Computed values

| crystal | space group | system | theory | remark | result |
|---|---|---|---|---|---|
| Mo6SbS8 | R-3 | r2SCAN-relaxed structure | HSE06 hybrid DFT | - | ballistic conductance per unit area across the (0001) plane 0.235 ×10¹⁵ S/m²; ballistic conductance per unit area across the (10-10) plane 0.124 ×10¹⁵ S/m²; ballistic conductance per unit area across the (11-20) plane 0.122 ×10¹⁵ S/m²; ballistic conductance per unit area across the (10-11) plane 0.169 ×10¹⁵ S/m² |
| Y3Ni7B2 | P6_3/mmc | r2SCAN-relaxed structure | HSE06 hybrid DFT | - | ballistic conductance per unit area across the (0001) plane 0.416 ×10¹⁵ S/m²; ballistic conductance per unit area across the (10-10) plane 0.329 ×10¹⁵ S/m²; ballistic conductance per unit area across the (11-20) plane 0.326 ×10¹⁵ S/m²; ballistic conductance per unit area across the (10-11) plane 0.347 ×10¹⁵ S/m² |
| Hf2Ag | I4/mmm | r2SCAN-relaxed structure | HSE06 hybrid DFT | - | ballistic conductance per unit area across the (001) plane 0.285 ×10¹⁵ S/m²; ballistic conductance per unit area across the (100) plane 0.370 ×10¹⁵ S/m²; ballistic conductance per unit area across the (110) plane 0.384 ×10¹⁵ S/m²; ballistic conductance per unit area across the (101) plane 0.363 ×10¹⁵ S/m²; ballistic conductance per unit area across the (111) plane 0.381 ×10¹⁵ S/m² |
| TaRhTe4 | Pmn2_1 | r2SCAN-relaxed structure, a < b < c | r2SCAN + spin-orbit coupling | without dispersion, so weakly bound layers or chains may lie too far apart; its Fermi surface is small, so slight doping could change this greatly | ballistic conductance per unit area across the (111) plane 0.0411 ×10¹⁵ S/m² |